Calculated properties

V(PO₄)(OH) (C2/c, no. 15) by r²SCAN+U -> electron effective mass 2.40 m0